Computed values

hybrid DFT (HSE06) gives a (11-20)-oriented rhombohedral Sc4PtAu2Zn surface in R-3m (7.0 Å film) a calculated band gap of 0.00 eV.
hybrid DFT (HSE06) predicts that a (110)-oriented orthorhombic SrMgGe3 surface in Cmcm (8.5 Å film) has a calculated band gap of 0.00 eV.
HSE03 predicts that a (11-20)-oriented trigonal RbLi2AcBi2 surface in P-3m1 (9.8 Å film) has a calculated band gap of 0.92 eV.
WC predicts that a (001)-oriented monoclinic MgY2F8 surface in C2/m (12.9 Å film) has a calculated band gap of 6.90 eV.
DD-r2SCANH predicts that tetragonal strontium orthosilicate in I4/mmm has a calculated band gap of 6.99 eV.
hybrid DFT (HSE06) predicts that monoclinic BaZnCdGa2 in C2 has a calculated band gap of 0.00 eV.
hybrid DFT (HSE06) predicts that the (001) surface of BaCaSn in Pnma (9.6 Å film) has a calculated band gap of 0.62 eV.
DFT (r2SCAN) gives a (11-20)-oriented trigonal NiAuIn2 surface in P-3m1 (8.3 Å film) a calculated band gap of 0.00 eV.
DFT-PBEsol gives a (010)-oriented monoclinic Cs2WO2F4 surface in C2/m (12.3 Å film) a calculated band gap of 2.37 eV.
N12-SX gives tetragonal Na2AgCl3 in I4/mmm a calculated band gap of 3.30 eV.
HSE12s predicts that tetragonal TiNb4Ge3 in I4/mcm has a calculated band gap of 0.00 eV.
HISS predicts that a (10-10)-oriented rhombohedral IrAlF6 surface in R-3 (7.1 Å film) has a calculated band gap of 3.42 eV.